Relaxed structures from a DFT study of these cases:
- a Si vacancy with added H near the interface of SiO2 on the polar faces of 4H-SiC
- a Si vacancy near the interface of SiO2 on the polar faces of 4H-SiC

They can include metastable forms and reference structures, such as a clean host or a free molecule. Learned potentials proposed many of the starting structures, and made any amorphous part.

A periodic cell (C91H9O63Si119, charge -1, net moment 2 μB), relaxed in r2SCAN:
282
Lattice="11.0972 0 0 -0.4268 11.089 0 -0.8096 0.6209 25.9901" pbc="T T T"
C 4.064 4.613 0.492
C 4.937 1.607 0.61
C 3.17 7.617 0.631
C 7.949 1.033 0.723
C 1.876 2.369 0.744
C 0.965 5.289 0.716
C 6.15 6.851 0.699
C 8.264 9.021 0.688
C 2.308 10.548 0.744
C 10.841 0.101 0.754
C 9.999 3.042 0.771
C 7.024 3.879 0.776
C 9.175 6.057 0.806
C 0.173 8.279 0.793
C 5.298 9.801 0.769
Si 3.623 2.876 1.208
Si 2.749 5.838 1.156
Si 6.585 2.162 1.338
Si 5.731 5.118 1.293
Si 7.845 7.314 1.344
Si 4.872 8.074 1.332
Si 1.886 8.808 1.335
Si 7.023 10.312 1.26
Si 4.026 11.028 1.345
Si 1.449 0.649 1.368
Si 0.594 3.567 1.371
Si 8.727 4.308 1.385
Si -0.234 6.574 1.426
Si 9.971 9.49 1.367
Si 9.622 1.355 1.481
C 3.606 2.884 3.144
C 2.735 5.832 3.113
C 1.451 0.659 3.249
C 6.576 2.142 3.225
C 0.601 3.599 3.25
C 5.712 5.102 3.19
C 7.861 7.311 3.227
C 4.863 8.064 3.212
C 1.887 8.797 3.223
C 9.982 9.512 3.249
C 7.017 10.304 3.181
C 4.018 11.026 3.227
C 9.584 1.379 3.317
C 8.72 4.348 3.256
C -0.237 6.562 3.28
Si 3.167 1.169 3.847
Si 5.29 3.376 3.835
Si 2.324 4.114 3.809
Si 4.43 6.332 3.819
Si 1.48 7.062 3.845
Si 6.575 8.563 3.833
Si 6.152 0.42 3.854
Si 0.192 1.887 3.913
Si 8.28 2.623 3.883
Si 10.429 4.835 3.887
Si 7.421 5.586 3.851
Si 9.565 7.796 3.885
Si 3.588 9.299 3.859
Si 0.6 10.018 3.875
Si 8.708 10.743 3.892
C 6.144 0.41 5.745
C 5.286 3.374 5.734
C 2.318 4.118 5.723
C 7.418 5.589 5.741
C 4.427 6.337 5.721
C 1.469 7.067 5.74
C 6.566 8.559 5.73
C 3.157 1.167 5.75
C 0.176 1.892 5.788
C 8.273 2.624 5.763
C 10.42 4.844 5.765
C 9.561 7.801 5.766
C 3.58 9.299 5.751
C 0.594 10.025 5.768
C 8.7 10.749 5.772
Si 1.454 0.663 6.405
Si 9.554 1.389 6.388
Si 6.559 2.132 6.375
Si 3.585 2.887 6.384
Si 0.615 3.624 6.384
Si 8.703 4.354 6.373
Si 5.702 5.105 6.358
Si 2.735 5.837 6.381
Si -0.24 6.573 6.376
Si 7.84 7.322 6.365
Si 4.857 8.062 6.369
Si 1.879 8.794 6.39
Si 9.984 9.526 6.403
Si 6.99 10.272 6.395
Si 4.009 11.021 6.387
C 8.701 4.353 8.246
C 5.692 5.109 8.237
C 7.831 7.33 8.236
C 1.443 0.668 8.294
C 9.548 1.388 8.257
C 6.549 2.127 8.254
C 3.579 2.885 8.282
C 0.613 3.629 8.264
C 2.723 5.838 8.275
C -0.243 6.58 8.25
C 4.849 8.064 8.256
C 1.868 8.797 8.276
C 9.976 9.533 8.285
C 6.983 10.279 8.281
C 3.999 11.021 8.278
Si 6.96 3.86 8.839
Si 9.131 6.111 8.834
Si 7.843 0.919 8.918
Si 4.849 1.651 8.938
Si 1.875 2.399 8.934
Si 10.008 3.102 8.863
Si 3.998 4.61 8.921
Si 1.019 5.348 8.93
Si 6.126 6.832 8.888
Si 3.147 7.565 8.918
Si 0.159 8.3 8.919
Si 8.26 9.045 8.916
Si 5.273 9.785 8.921
Si 2.296 10.521 8.921
Si -0.701 11.26 8.925
C 10.018 3.087 10.724
C 6.947 3.856 10.687
C 9.124 6.115 10.676
C 7.841 0.93 10.816
C 1.866 2.408 10.839
C 3.995 4.614 10.83
C 6.115 6.834 10.77
C 3.142 7.571 10.803
C 0.142 8.297 10.811
C 8.248 9.044 10.809
C 5.265 9.793 10.808
C 2.286 10.526 10.807
C -0.712 11.265 10.821
C 4.841 1.656 10.86
C 1.01 5.349 10.851
Si 8.697 4.354 11.114
Si 1.429 0.67 11.427
Si 6.569 2.17 11.448
Si 5.731 5.106 11.385
Si -0.313 6.568 11.441
Si 7.82 7.299 11.399
Si 1.852 8.797 11.432
Si 9.956 9.535 11.443
Si 9.542 1.416 11.484
Si 3.562 2.902 11.502
Si 0.566 3.622 11.482
Si 2.731 5.861 11.479
Si 4.862 8.075 11.482
Si 6.966 10.275 11.454
Si 3.986 11.001 11.48
C 8.716 4.302 12.837
C 7.957 7.123 13.222
C 1.428 0.674 13.284
C 5.772 5.093 13.274
C 4.793 8.072 13.314
C 1.82 8.809 13.302
C 9.949 9.549 13.326
C 6.994 10.475 13.278
C 6.569 2.208 13.367
C 0.532 3.626 13.443
C 2.76 5.865 13.416
C -0.343 6.548 13.358
C 3.972 10.996 13.393
C 9.546 1.434 13.478
C 3.54 2.921 13.464
Si 7.602 5.408 13.805
Si 4.573 6.39 13.848
Si 8.316 2.858 13.9
Si 5.297 3.429 13.936
Si 10.151 4.793 13.878
Si 1.376 7.092 13.929
Si 9.474 7.829 13.932
Si 0.563 10.039 13.912
Si 6.107 0.458 13.967
Si 3.122 1.141 13.965
Si 0.187 1.868 14.022
Si 3.542 9.216 13.996
Si 8.653 10.745 14.007
Si 2.221 4.194 14.062
C 8.665 4.387 15.161
H 1.21 7.176 15.377
O 9.239 7.931 15.54
O 6.018 0.584 15.576
O 2.94 1.02 15.599
O 5.473 3.676 15.57
O 5.036 6.278 15.63
O 3.291 8.956 15.623
O 0.634 10.206 15.56
O 8.589 10.482 15.631
O 0.422 1.652 15.684
O 2.026 4.447 15.698
Si 1.526 0.529 16.244
H 8.64 4.434 16.247
H 5.143 7.127 16.178
Si 8.398 9.043 16.405
Si 5.276 4.872 16.601
O 6.863 8.649 16.67
Si 6.279 0.929 17.118
H 10.428 1.728 17.06
Si 2.425 5.139 17.112
O 2.49 6.75 17.054
Si 3.127 8.258 17.091
O 7.507 1.984 17.269
O 3.932 4.639 17.434
O 4.672 8.08 17.555
O 4.956 1.697 17.7
O 6.367 5.217 17.716
O 1.27 11.478 17.84
O 10.055 1.53 17.933
O 9.147 9.034 17.853
O 6.192 10.667 17.888
O 2.169 9.08 18.085
Si 5.93 9.042 18.176
Si 8.676 2.213 18.366
O 1.561 4.583 18.357
O 8.871 3.823 18.539
O 9.1 6.508 18.735
Si 8.594 8.039 19.01
Si 1.584 10.318 18.961
O 6.99 8.168 19.116
Si 4.636 2.255 19.185
O 3.062 2.604 19.34
Si 5.981 5.074 19.34
Si 8.827 5.117 19.509
O 5.491 3.559 19.575
O 4.943 9.486 19.551
Si 1.944 3.703 19.682
H 4.979 6.051 19.749
O 0.203 10.036 19.742
O 8.22 1.51 19.756
O 2.669 10.651 20.12
O 5.123 1.106 20.192
O 0.592 2.99 20.219
O 7.352 5.246 20.173
O 9.241 8.518 20.407
Si 4.29 10.633 20.425
O 9.901 4.89 20.69
O 2.474 4.678 20.895
Si -0.89 9.71 20.881
Si 8.723 1.179 21.249
Si -0.451 3.597 21.315
O 9.309 10.998 21.291
O 9.581 2.476 21.735
O 1.077 6.707 21.789
O 4.763 10.496 21.997
O 7.416 0.955 22.198
Si 1.684 5.255 22.193
O -0.131 9.09 22.182
O 0.469 4.202 22.529
Si 0.221 7.649 22.792
Si 5.66 11.456 22.952
O 9.975 6.813 23.209
O 2.574 5.49 23.522
O 5.131 1.447 23.684
O 8.824 4.46 24.085
O 1.157 7.868 24.102
O 4.19 3.67 24.215
O 9.734 2.023 24.318
O 5.106 5.979 24.314
O 3.943 8.176 24.273
O 6.679 8.237 24.281
O 2.379 10.106 24.323
O 8.715 10.359 24.331
O 6.172 10.653 24.259
O -0.008 11.249 24.324
O 2.605 1.588 24.359
Si 9.586 5.876 24.46
Si 3.72 5.14 24.607
Si 4.096 2.155 24.691
Si 5.325 7.505 24.821
Si 2.451 8.554 24.777
Si 7.309 9.67 24.82
Si 1.492 11.315 24.89
Si 9.623 11.62 24.88
Si 8.77 3.122 25.032
O 7.397 2.158 25.309
O -0.104 5.642 25.279
O 8.543 6.756 25.348
H 0.978 2.999 25.639
H 6.246 4.49 25.672
H -0.658 8.853 25.688
H 4.461 10.432 25.665

A periodic cell (C91H9O63Si119, charge -2, net moment 1 μB), relaxed in r2SCAN:
282
Lattice="11.0972 0 0 -0.4268 11.089 0 -0.8096 0.6209 25.9901" pbc="T T T"
C 4.057 4.631 0.503
C 4.93 1.629 0.641
C 3.168 7.621 0.629
C 7.957 1.038 0.732
C 0.968 5.296 0.725
C 6.154 6.858 0.698
C 8.271 9.024 0.696
C 10.846 0.107 0.759
C 1.881 2.377 0.753
C 10.009 3.048 0.78
C 7.028 3.885 0.773
C 9.178 6.062 0.81
C 0.178 8.284 0.798
C 5.3 9.811 0.777
C 2.314 10.555 0.753
Si 3.621 2.892 1.235
Si 2.749 5.848 1.175
Si 6.592 2.17 1.349
Si 5.734 5.125 1.297
Si 4.874 8.081 1.337
Si 1.891 8.813 1.345
Si 7.028 10.317 1.272
Si 1.455 0.656 1.379
Si 0.602 3.574 1.384
Si 8.733 4.313 1.391
Si -0.23 6.58 1.435
Si 7.849 7.317 1.353
Si 9.978 9.495 1.377
Si 4.03 11.037 1.362
Si 9.628 1.36 1.494
C 2.745 5.837 3.122
C 6.588 2.145 3.23
C 3.615 2.892 3.157
C 5.723 5.106 3.191
C 7.87 7.314 3.229
C 4.873 8.067 3.214
C 1.899 8.8 3.227
C 7.028 10.307 3.186
C 4.029 11.03 3.236
C 1.463 0.663 3.254
C 9.597 1.382 3.324
C 0.613 3.603 3.256
C 8.73 4.351 3.258
C -0.227 6.566 3.283
C 9.993 9.515 3.253
Si 5.303 3.381 3.847
Si 2.335 4.119 3.825
Si 4.443 6.336 3.83
Si 6.586 8.565 3.843
Si 6.165 0.423 3.866
Si 3.179 1.172 3.862
Si 0.205 1.889 3.924
Si 8.293 2.626 3.894
Si 10.44 4.838 3.896
Si 7.432 5.589 3.86
Si 1.491 7.066 3.856
Si 9.576 7.799 3.894
Si 3.601 9.301 3.871
Si 0.612 10.021 3.885
Si 8.72 10.745 3.903
C 5.305 3.375 5.738
C 2.336 4.118 5.728
C 7.435 5.59 5.742
C 4.447 6.337 5.724
C 1.486 7.067 5.742
C 6.583 8.56 5.733
C 6.163 0.41 5.75
C 3.177 1.166 5.756
C 0.195 1.891 5.79
C 8.29 2.625 5.765
C 10.436 4.843 5.766
C 9.577 7.801 5.767
C 3.6 9.298 5.756
C 0.613 10.024 5.77
C 8.717 10.748 5.775
Si 1.474 0.662 6.415
Si 9.572 1.388 6.397
Si 6.578 2.132 6.388
Si 3.606 2.886 6.397
Si 0.633 3.622 6.391
Si 8.72 4.354 6.382
Si 5.722 5.106 6.372
Si 2.755 5.837 6.391
Si -0.223 6.573 6.382
Si 7.857 7.322 6.377
Si 4.877 8.062 6.386
Si 1.899 8.793 6.399
Si 10.002 9.526 6.412
Si 7.008 10.271 6.411
Si 4.03 11.019 6.404
C 8.723 4.351 8.245
C 5.718 5.107 8.243
C -0.22 6.577 8.245
C 7.853 7.328 8.24
C 1.471 0.665 8.293
C 9.571 1.386 8.255
C 6.572 2.123 8.255
C 3.605 2.88 8.285
C 0.637 3.623 8.259
C 2.75 5.833 8.274
C 4.877 8.059 8.265
C 1.895 8.794 8.274
C 10.001 9.53 8.284
C 7.006 10.276 8.287
C 4.027 11.015 8.287
Si 9.153 6.109 8.841
Si 7.866 0.915 8.935
Si 1.902 2.395 8.94
Si 10.031 3.099 8.866
Si 6.983 3.853 8.852
Si 4.026 4.605 8.933
Si 1.045 5.342 8.927
Si 6.153 6.829 8.912
Si 3.175 7.56 8.931
Si 0.188 8.296 8.919
Si 8.284 9.043 8.932
Si 2.325 10.516 8.932
Si -0.674 11.26 8.927
Si 4.876 1.645 8.955
Si 5.304 9.778 8.953
C 10.045 3.086 10.717
C 6.975 3.845 10.693
C 9.152 6.11 10.676
C 7.87 0.919 10.812
C 1.899 2.402 10.837
C 4.029 4.605 10.829
C 1.041 5.335 10.825
C 6.152 6.825 10.79
C 3.174 7.56 10.802
C 0.179 8.289 10.797
C 8.283 9.039 10.81
C 5.303 9.777 10.832
C 2.318 10.517 10.809
C -0.678 11.266 10.809
C 4.873 1.645 10.87
Si 8.723 4.349 11.117
Si 1.463 0.663 11.429
Si 5.765 5.096 11.41
Si -0.272 6.555 11.419
Si 7.855 7.302 11.422
Si 1.889 8.785 11.438
Si 9.993 9.532 11.423
Si 9.568 1.414 11.479
Si 6.606 2.153 11.47
Si 3.597 2.895 11.514
Si 0.595 3.616 11.475
Si 2.757 5.848 11.473
Si 4.892 8.058 11.536
Si 7.006 10.267 11.528
Si 4.025 10.983 11.499
C 8.741 4.302 12.838
C 1.47 0.669 13.283
C 5.803 5.076 13.283
C -0.287 6.526 13.318
C 8.025 7.117 13.252
C 4.803 8.013 13.344
C 1.852 8.796 13.309
C 10.001 9.557 13.282
C 7.042 10.381 13.318
C 9.596 1.444 13.45
C 6.603 2.185 13.393
C 0.561 3.616 13.425
C 2.767 5.829 13.369
C 4.015 10.972 13.402
C 3.575 2.909 13.469
Si 7.624 5.4 13.818
Si 8.351 2.846 13.888
Si 10.187 4.782 13.863
Si 4.563 6.349 13.91
Si 1.425 7.063 13.901
Si 9.582 7.825 13.877
Si 0.599 10.032 13.896
Si 8.668 10.755 13.932
Si 6.196 0.387 13.95
Si 3.171 1.126 13.965
Si 0.216 1.867 14.002
Si 5.342 3.412 13.963
Si 2.243 4.188 14.044
Si 3.589 9.17 14.002
C 8.712 4.373 15.158
H 6.6 8.558 15.213
H 1.267 7.127 15.352
O 9.561 7.963 15.508
O 6.038 0.473 15.583
O 2.959 1.024 15.605
O 5.498 3.616 15.605
O 4.762 6.158 15.562
O 0.662 10.208 15.551
O 8.739 10.526 15.585
O 0.428 1.659 15.675
O 2.005 4.464 15.679
O 3.324 8.943 15.651
O 7.025 8.496 16.087
Si 1.533 0.54 16.219
H 8.692 4.418 16.244
Si 8.554 9.035 16.209
Si 5.18 4.917 16.509
Si 6.209 0.802 17.124
H 10.386 1.713 17.064
Si 2.417 5.133 17.097
O 2.463 6.747 17.129
Si 3.101 8.248 17.096
O 7.437 1.841 17.323
O 3.893 4.566 17.44
O 6.281 5.267 17.649
O 4.88 1.525 17.743
O 4.557 8.205 17.799
O 8.963 9.018 17.771
O 1.23 11.503 17.832
O 10.015 1.552 17.947
O 6.067 10.495 17.907
O 2.1 9.093 18.071
O 1.511 4.587 18.336
Si 8.609 2.179 18.373
O 8.744 3.797 18.542
Si 5.624 9.099 18.598
O 8.99 6.509 18.715
Si 8.466 8.034 18.94
Si 1.503 10.322 18.929
O 6.855 8.137 19.015
Si 4.564 2.243 19.156
Si 5.882 5.066 19.238
O 2.995 2.603 19.328
O 5.474 3.52 19.475
Si 8.706 5.11 19.487
Si 1.885 3.716 19.656
H 4.847 5.984 19.705
O 0.104 10.03 19.689
O 8.173 1.476 19.776
O 4.913 9.548 19.984
O 7.227 5.27 20.127
O 0.524 3.022 20.207
O 2.546 10.665 20.151
O 5 1.169 20.281
O 9.085 8.58 20.329
Si 4.101 10.76 20.641
O 9.788 4.895 20.671
Si -0.981 9.709 20.834
O 2.43 4.67 20.889
Si 8.678 1.182 21.27
Si -0.523 3.625 21.297
O 9.267 11.005 21.317
O 9.525 2.491 21.741
O 1.05 6.72 21.764
O -0.215 9.06 22.116
O 7.362 0.944 22.213
Si 1.647 5.264 22.179
O 4.533 10.675 22.21
O 0.404 4.239 22.507
Si 0.192 7.655 22.769
Si 5.628 11.529 23.055
O 9.962 6.809 23.208
O 2.529 5.521 23.515
O 5.222 1.573 23.828
O 8.831 4.461 24.097
O 1.137 7.91 24.067
O 4.099 3.699 24.221
O 9.766 2.033 24.32
O 5.078 5.988 24.311
O 3.932 8.178 24.271
O 6.67 8.248 24.278
O 2.382 10.11 24.333
O 8.707 10.375 24.332
O 6.162 10.657 24.297
O -0.002 11.24 24.331
O 2.623 1.577 24.363
Si 9.588 5.879 24.47
Si 3.674 5.176 24.611
Si 4.075 2.201 24.749
Si 5.317 7.511 24.824
Si 2.439 8.557 24.775
Si 7.311 9.673 24.835
Si 1.497 11.315 24.904
Si 9.63 11.625 24.888
Si 8.796 3.123 25.046
O 7.442 2.142 25.321
O -0.098 5.662 25.283
O 8.541 6.761 25.35
H 0.989 3.009 25.648
H 6.25 4.493 25.669
H -0.651 8.859 25.693
H 4.459 10.442 25.675

A periodic cell (C91H9O63Si119, charge -2, net moment 1 μB), relaxed in r2SCAN:
282
Lattice="11.0972 0 0 -0.4268 11.089 0 -0.8096 0.6209 25.9901" pbc="T T T"
C 4.063 4.62 0.495
C 4.938 1.615 0.62
C 3.174 7.619 0.636
C 7.954 1.036 0.725
C 1.88 2.371 0.746
C 0.968 5.292 0.719
C 6.155 6.853 0.699
C 8.269 9.023 0.69
C 2.313 10.551 0.747
C 10.845 0.103 0.756
C 10.005 3.044 0.773
C 7.027 3.881 0.774
C 9.178 6.059 0.807
C 0.178 8.28 0.795
C 5.302 9.804 0.771
Si 3.625 2.881 1.217
Si 2.752 5.842 1.164
Si 6.589 2.164 1.343
Si 5.734 5.12 1.295
Si 7.849 7.315 1.348
Si 4.877 8.076 1.337
Si 1.89 8.81 1.341
Si 7.028 10.314 1.264
Si 1.454 0.651 1.373
Si 0.599 3.569 1.376
Si 8.731 4.309 1.387
Si -0.231 6.576 1.43
Si 9.976 9.491 1.372
Si 4.031 11.031 1.351
Si 9.626 1.357 1.486
C 3.61 2.884 3.146
C 2.739 5.831 3.116
C 1.456 0.658 3.25
C 6.581 2.14 3.226
C 5.716 5.102 3.189
C 7.865 7.31 3.227
C 4.868 8.063 3.214
C 1.892 8.796 3.225
C 9.987 9.511 3.25
C 7.023 10.303 3.182
C 4.023 11.025 3.229
C 9.589 1.378 3.318
C 0.606 3.598 3.251
C 8.724 4.346 3.256
C -0.233 6.562 3.28
Si 5.295 3.375 3.84
Si 2.328 4.113 3.816
Si 4.435 6.331 3.824
Si 6.58 8.562 3.839
Si 6.157 0.418 3.86
Si 3.171 1.167 3.853
Si 0.197 1.885 3.918
Si 8.285 2.622 3.888
Si 10.433 4.834 3.891
Si 7.426 5.585 3.855
Si 1.484 7.061 3.85
Si 9.569 7.795 3.89
Si 3.593 9.297 3.865
Si 0.604 10.017 3.881
Si 8.713 10.741 3.897
C 6.15 0.405 5.746
C 5.292 3.369 5.733
C 2.324 4.113 5.723
C 7.423 5.585 5.74
C 4.433 6.333 5.72
C 1.474 7.063 5.74
C 6.572 8.555 5.731
C 3.163 1.162 5.751
C 0.182 1.887 5.787
C 8.278 2.619 5.762
C 10.425 4.839 5.764
C 9.566 7.797 5.766
C 3.586 9.294 5.753
C 0.598 10.02 5.769
C 8.705 10.744 5.772
Si 1.459 0.658 6.412
Si 9.56 1.384 6.393
Si 6.565 2.126 6.381
Si 3.592 2.882 6.39
Si 0.62 3.619 6.388
Si 8.708 4.349 6.378
Si 5.708 5.1 6.364
Si 2.74 5.832 6.385
Si -0.236 6.569 6.381
Si 7.845 7.318 6.374
Si 4.864 8.058 6.377
Si 1.883 8.789 6.395
Si 9.987 9.521 6.412
Si 6.996 10.267 6.405
Si 4.015 11.016 6.395
C 6.554 2.118 8.25
C 8.707 4.344 8.241
C 5.699 5.102 8.234
C -0.238 6.574 8.248
C 7.837 7.323 8.237
C 1.449 0.66 8.295
C 9.555 1.379 8.254
C 3.585 2.876 8.281
C 0.619 3.62 8.259
C 2.729 5.83 8.272
C 4.857 8.057 8.258
C 1.873 8.791 8.275
C 9.98 9.524 8.289
C 6.99 10.271 8.283
C 4.005 11.014 8.28
Si 6.967 3.849 8.841
Si 9.135 6.102 8.845
Si 7.849 0.911 8.93
Si 4.857 1.644 8.947
Si 1.881 2.391 8.938
Si 10.014 3.092 8.865
Si 4.005 4.601 8.924
Si 1.022 5.34 8.93
Si 6.138 6.823 8.898
Si 3.154 7.557 8.918
Si 0.164 8.292 8.923
Si 8.262 9.034 8.938
Si 5.284 9.78 8.933
Si 2.303 10.514 8.928
Si -0.697 11.252 8.932
C 10.027 3.074 10.717
C 6.954 3.845 10.68
C 9.125 6.104 10.675
C 7.846 0.917 10.809
C 1.875 2.396 10.838
C 4 4.601 10.82
C 1.014 5.336 10.839
C 6.124 6.821 10.771
C 3.142 7.559 10.799
C 0.149 8.286 10.811
C 8.249 9.031 10.821
C 5.273 9.783 10.813
C 2.291 10.516 10.809
C -0.708 11.253 10.824
C 4.849 1.645 10.862
Si 8.706 4.341 11.112
Si 1.433 0.659 11.431
Si 5.738 5.092 11.39
Si -0.31 6.551 11.434
Si 1.858 8.789 11.437
Si 9.951 9.521 11.441
Si 9.539 1.406 11.489
Si 6.584 2.158 11.458
Si 3.572 2.892 11.508
Si 0.571 3.61 11.478
Si 2.733 5.844 11.472
Si 7.821 7.288 11.468
Si 4.869 8.061 11.453
Si 6.972 10.267 11.522
Si 3.996 10.989 11.49
C 8.723 4.279 12.83
C 1.431 0.661 13.286
C 5.783 5.071 13.255
C 7.886 7.151 13.269
C 4.697 8.016 13.287
C 1.824 8.8 13.31
C 9.941 9.527 13.329
C 6.964 10.392 13.31
C 6.576 2.201 13.37
C 0.543 3.614 13.435
C 2.76 5.851 13.375
C -0.319 6.537 13.359
C 3.982 10.99 13.397
C 9.555 1.422 13.478
C 3.549 2.913 13.464
Si 7.614 5.429 13.761
Si 9.439 7.786 13.799
Si 6.158 0.425 13.949
Si 8.319 2.85 13.889
Si 5.322 3.418 13.948
Si 10.158 4.773 13.859
Si 4.573 6.318 13.918
Si 1.398 7.071 13.918
Si 0.556 10.028 13.912
Si 3.134 1.136 13.962
Si 0.185 1.859 14.016
Si 3.536 9.231 14.024
Si 8.594 10.727 13.952
Si 2.23 4.191 14.052
C 8.683 4.399 15.15
H 1.251 7.149 15.372
O 6.027 0.58 15.569
O 2.943 1.011 15.597
O 5.495 3.632 15.582
O 4.809 6.175 15.55
O 9.286 7.916 15.583
O 3.321 8.97 15.646
O 0.628 10.2 15.563
O 8.644 10.476 15.609
O 0.422 1.649 15.683
O 2.024 4.469 15.685
H 9.315 7.074 16.066
Si 1.527 0.528 16.236
H 8.654 4.427 16.238
Si 5.22 4.929 16.506
Si 8.344 9.148 16.457
O 6.865 8.664 16.711
H 10.412 1.704 17.048
Si 6.258 0.933 17.106
Si 2.455 5.147 17.101
O 2.497 6.758 17.098
Si 3.175 8.251 17.107
O 7.473 2.003 17.277
O 3.934 4.594 17.437
O 6.341 5.264 17.625
O 4.922 1.649 17.718
O 4.643 8.177 17.725
O 9.176 9.043 17.849
O 1.262 11.492 17.836
O 10.021 1.506 17.914
O 6.214 10.688 17.898
O 2.144 9.082 18.056
Si 5.923 9.076 18.247
Si 8.658 2.22 18.349
O 1.555 4.594 18.338
O 8.887 3.83 18.506
O 9.121 6.521 18.673
Si 1.606 10.323 18.939
Si 8.614 8.048 19.015
O 7.025 8.194 19.146
Si 4.634 2.284 19.176
Si 5.959 5.109 19.231
O 3.058 2.625 19.357
O 5.511 3.585 19.514
Si 8.813 5.129 19.462
Si 1.939 3.729 19.664
H 4.957 6.068 19.682
O 5.075 9.572 19.687
O 8.216 1.54 19.759
O 0.234 10.061 19.76
O 7.331 5.295 20.081
O 2.703 10.665 20.088
O 5.115 1.179 20.242
O 0.58 3.023 20.205
O 9.302 8.501 20.397
Si 4.305 10.701 20.466
O 9.861 4.906 20.672
O 2.461 4.706 20.886
Si -0.868 9.726 20.88
Si 8.724 1.193 21.243
Si -0.467 3.623 21.295
O 9.299 10.998 21.271
O 9.591 2.484 21.734
O 1.071 6.738 21.787
O 4.711 10.571 22.06
O 7.426 0.966 22.209
Si 1.675 5.28 22.181
O -0.134 9.117 22.203
O 0.447 4.239 22.512
Si 0.217 7.669 22.798
Si 5.668 11.493 22.98
O 9.974 6.827 23.214
O 2.562 5.511 23.517
O 5.177 1.499 23.735
O 8.831 4.464 24.088
O 1.153 7.876 24.111
O 4.157 3.684 24.218
O 9.746 2.028 24.32
O 5.1 5.984 24.314
O 3.942 8.178 24.276
O 6.678 8.246 24.281
O 2.381 10.106 24.328
O 8.722 10.362 24.333
O 6.182 10.667 24.272
O -0.001 11.256 24.327
O 2.62 1.583 24.359
Si 9.59 5.882 24.462
Si 3.705 5.157 24.606
Si 4.097 2.173 24.709
Si 5.326 7.509 24.823
Si 2.452 8.556 24.784
Si 7.315 9.675 24.825
Si 1.499 11.317 24.895
Si 9.629 11.624 24.884
Si 8.781 3.125 25.036
O 7.414 2.159 25.312
O -0.101 5.647 25.281
O 8.543 6.758 25.348
H 0.984 3.001 25.642
H 6.249 4.49 25.671
H -0.652 8.855 25.69
H 4.465 10.435 25.667
